{"formula": "Ru2NiAg", "sg": "Cmmm", "xc": "MS-PBEl", "D(E) averaged from about 0.4 eV below to about 0.4 eV above EF [states/eV per atom]": 1.305}
{"formula": "rhombohedral Cu3P2O8", "sg": "R3", "case": "As_P center (site 1 of 2), 1 of 4 replaced", "xc": "r2SCAN meta-GGA", "remark": "not the ground state", "lattice parameter along the a axis [Å]": 7.620, "length of lattice vector c [Å]": 9.334, "average nearest-neighbor distance at the 4-coordinate dopant site [Å]": 1.700, "change in average atomic volume [%]": 1.680}
{"formula": "monoclinic CaH2PbO2Br2", "sg": "Cm", "case": "Te_Br center (site 2 of 2), 1 of 8 replaced", "xc": "BEEF-vdW", "net spin magnetic moment per cell [μ_B]": 0.999, "max. atomic spin moment ms [μ_B]": 0.400}
{"formula": "rhombohedral Ba-Pd-Cu-Ga compound BaPdCuGa", "sg": "R3m", "xc": "WC", "remark": "doubtful: it includes the strain energy of another functional's geometry", "enthalpy of formation [eV atom⁻¹]": -0.45}
{"formula": "hexagonal tantalum diselenide", "sg": "P-6m2", "xc": "HSE06+D3(BJ)", "remark": "doubtful: it includes the strain energy of another functional's geometry", "enthalpy of formation [eV atom⁻¹]": -0.91}
{"formula": "BaNi3", "sg": "P63/mmc", "case": "(10-10) surface, 10.6 Å film", "xc": "r2SCAN meta-GGA", "D(E) averaged from about 0.2 eV below to about 0.2 eV above EF [states/eV per atom]": 1.086}
{"formula": "tetragonal Ag2CuSbSe4 (100)", "sg": "I-42m", "case": "14.3 Å thick film", "xc": "rev-vdW-DF2", "remark": "doubtful: it includes the strain energy of another functional's geometry", "surface energy [J m-2]": 0.48}
{"formula": "Ge2SnF8", "sg": "C2/m", "case": "sheet, 1 layer", "xc": "vdW-DF3-opt2", "remark": "doubtful: it includes the strain energy of another functional's geometry", "enthalpy of formation [eV atom⁻¹]": -2.27}
{"formula": "cubic Cs3SO4F", "sg": "P-43m", "case": "O_i^× center, 36-atom cell, chemical potentials of the pure elements", "xc": "DFT (PBEsol)", "ΔEf [eV]": 3.22}
{"formula": "rhombohedral indium tin antimonide InSnSb", "sg": "R3m", "case": "Cd_In center (site 1 of 2), 1 of 8 replaced", "xc": "rev-vdW-DF2", "remark": "doubtful: it includes the strain energy of another functional's geometry", "energy of substitution [eV]": 0.04}
{"formula": "tetragonal V-W-Ir compound V4WIr5 (110)", "sg": "P4/mmm", "case": "3.9 Å thick film", "xc": "HSE06 hybrid DFT", "remark": "doubtful: it includes the strain energy of another functional's geometry", "surface energy [J m-2]": 3.22}
{"formula": "orthorhombic iron monoboride", "sg": "Cmcm", "case": "As_Fe center, 1 of 12 replaced", "xc": "HSE06 hybrid DFT", "D(E) averaged from about 0.4 eV below to about 0.4 eV above EF [states/eV per atom]": 0.232, "spin polarisation near the Fermi level [%]": -31.11, "net spin magnetic moment per cell [μ_B]": 30.19, "max. atomic spin moment ms [μ_B]": 3.002}
{"formula": "V4ZnC2S", "sg": "P-6m2", "case": "(11-20) surface, 7.5 Å film", "xc": "DFT-LDA", "D(E) averaged from about 0.2 eV below to about 0.2 eV above EF [states/eV per atom]": 0.884}
{"formula": "orthorhombic Ba-Y-Ru compound BaY3Ru", "sg": "Pmma", "xc": "PET-MAD-S 1.6 (machine-learned potential)", "volume per atom [Å^3/atom]": 34.5}
{"formula": "monoclinic Sc5SiS5", "sg": "C2/m", "xc": "vdW-DF3-opt1", "D(E) averaged from about 0.4 eV below to about 0.4 eV above EF [states/eV per atom]": 0.230}
{"formula": "Zr5Fe2Pd", "sg": "I4/mcm", "case": "Ni substituting for Fe, 1 in 8", "xc": "HSE06 hybrid DFT", "energy of substitution [eV]": -1.88}
{"formula": "rhombohedral Pt-Ag compound PtAg3 (11-20)", "sg": "R-3m", "case": "5.6 Å thick film", "xc": "HSE06 hybrid DFT", "calculated bandgap [eV]": 0.00}
{"formula": "monoclinic hafnium titanium germanide HfTiGe4", "sg": "C2/m", "xc": "DFT (PBEsol)", "lowest optical phonon frequency at Γ (imaginary shown as negative) [cm^-1]": 92.59}
{"formula": "orthorhombic barium cadmium phosphide Ba2CdP2 (100)", "sg": "Cmc21", "case": "8.9 Å thick film", "xc": "DFT (PBEsol)", "calculated direct gap Eg,dir [eV]": 0.677}
{"formula": "BaMgAu", "sg": "P-6m2", "case": "neutral Au-on-Mg antisite, 24-atom cell", "xc": "MS0", "D(E) averaged from about 0.4 eV below to about 0.4 eV above EF [states/eV per atom]": 0.692}
{"formula": "TaW2S4Se2", "case": "Sb substituting for Ta in a sheet, 1 in 5", "xc": "WC", "D(E) averaged from about 0.4 eV below to about 0.4 eV above EF [states/eV per atom]": 0.252}
{"formula": "hexagonal lanthanum cobalt gallium sulfide La3CoGaS7", "sg": "P63", "xc": "AM05", "remark": "doubtful: the moment doesn't fit the electron count, so bands are partly filled on this k-mesh", "max. atomic spin moment ms [μ_B]": 2.199}
{"formula": "tetragonal strontium manganese phosphide SrMnP", "sg": "P4/nmm", "case": "V_Sr^× center, 24-atom supercell", "xc": "r2SCAN meta-GGA", "D(E) averaged from about 0.4 eV below to about 0.4 eV above EF [states/eV per atom]": 0.523, "spin polarisation near the Fermi level [%]": -25.58, "net spin magnetic moment per cell [μ_B]": 14.9, "max. atomic spin moment ms [μ_B]": 2.037}
{"formula": "tetragonal Y-Zn-Sn compound YZnSn2 (100)", "sg": "P4/nmm", "case": "4.3 Å thick film", "xc": "DFT (PBEsol)", "WF [eV]": 4.11}